{"compound": "clean monoclinic WO3(001)", "system": "ordered monolayer of the carboxylic acid C12H24O2 (R-COOH → RCOO* + H*, R = undecyl, H* on a surface anion), 3.69 molecules per nm², 2 per cell", "method": "optB88-vdW on rev-vdW-DF2 geometries", "remark": "not checked against measurements; protons moved, so the layer isn't quite the equation's product", "SAM formation energy per molecule vs the unfunctionalized surface and gas-phase precursor (negative if exothermic) [eV]": -2.63}
{"compound": "bare (0001)-oriented α-Al2O3 substrate", "system": "ordered monolayer of the phosphonic acid C8H19O3P (R-PO(OH)2 → RPO3H* + H*, R = octyl, H* on a surface anion), 3.41 molecules per nm², 2 per cell", "method": "optB88-vdW on rev-vdW-DF2 geometries", "remark": "not checked against measurements; protons moved, so the layer isn't quite the equation's product; includes a rearrangement of the surface", "SAM formation energy per molecule vs the unfunctionalized surface and gas-phase precursor (negative if exothermic) [eV]": -4.53}
{"compound": "clean monoclinic HfO2(-111)", "system": "ordered monolayer of the phosphonic acid C12H11O3P (R-PO(OH)2 → RPO3H* + H*, R = biphenyl-4-yl, H* on a surface anion), 4.58 molecules per nm², 2 per cell", "method": "BEEF-vdW on rev-vdW-DF2 geometries", "remark": "not checked against measurements; a proton has passed between the heads, so the equation gives their average form", "SAM formation energy per molecule vs the unfunctionalized surface and gas-phase precursor (negative if exothermic) [eV]": -2.17}
{"compound": "bare Cu(100)", "system": "ordered monolayer of the carboxylic acid C9H18O2 (R-COOH → RCOO* + ½ H2, R = octyl), 4.51 molecules per nm², 2 per cell", "method": "rev-vdW-DF2", "remark": "not checked against measurements", "SAM formation energy per molecule vs the unfunctionalized surface and gas-phase precursor (negative if exothermic) [eV]": -1.53, "area-normalized reaction energy with respect to the uncoated substrate and the vapor (negative values favorable) [eV/nm²]": -6.9, "bare-surface work function Φ_0 [eV]": 4.81}
{"compound": "uncoated Cu2O(111) substrate", "system": "ordered monolayer of the sulfonic acid C8H18O3S (R-SO3H → RSO3* + H*, R = octyl, H* on a surface anion), 3.23 molecules per nm², 1 per cell", "method": "rev-vdW-DF2", "remark": "not checked against measurements; a non-stoichiometric surface may be more stable; includes a rearrangement of the surface", "SAM formation energy per molecule vs the unfunctionalized surface and gas-phase precursor (negative if exothermic) [eV]": -2.65, "area-normalized reaction energy with respect to the uncoated substrate and the vapor (negative values favorable) [eV/nm²]": -8.5}
{"compound": "clean W(110)", "system": "ordered monolayer of the phosphonic acid C2H7O3P (R-PO(OH)2 → RPO3H* + ½ H2, R = ethyl), 3.54 molecules per nm², 1 per cell", "method": "r2SCAN+rVV10 on rev-vdW-DF2 geometries", "remark": "not checked against measurements", "SAM formation energy per molecule vs the unfunctionalized surface and gas-phase precursor (negative if exothermic) [eV]": -3.03, "bare-surface work function Φ_0 [eV]": 5.01}
{"compound": "bare Ru(0001)", "system": "ordered monolayer of the thiol C10H5F17S (R-SH → RS* + ½ H2, R = 1H,1H,2H,2H-perfluorodecyl), 3.17 molecules per nm², 2 per cell", "method": "rev-vdW-DF2", "remark": "not checked against measurements", "SAM formation energy per molecule vs the unfunctionalized surface and gas-phase precursor (negative if exothermic) [eV]": -2.80, "area-normalized reaction energy with respect to the uncoated substrate and the vapor (negative values favorable) [eV/nm²]": -8.9, "bare-surface work function Φ_0 [eV]": 5.34}
{"compound": "bare rutile SnO2(110)", "system": "ordered monolayer of the phosphonic acid C18H39O3P (R-PO(OH)2 → RPO3H* + H*, R = octadecyl, H* on a surface anion), 3.11 molecules per nm², 2 per cell", "method": "BEEF-vdW on rev-vdW-DF2 geometries", "remark": "not checked against measurements; sensitive to the slab's thickness; a proton has passed between the heads, so the equation gives their average form", "SAM formation energy per molecule vs the unfunctionalized surface and gas-phase precursor (negative if exothermic) [eV]": -3.86}